Computed values

| formula | space group | case | functional | remark | ΔH<sub>f</sub> [eV atom⁻¹] |
|---|---|---|---|---|---|
| WTaS2Te2 | - | sheet | DFT (PBE) | doubtful: it includes the strain energy of another functional's geometry | -0.52 |
| AlNO<sub>4</sub> | #4 | - | MACE-MPA-0 (machine-learned potential) | - | -1.12 |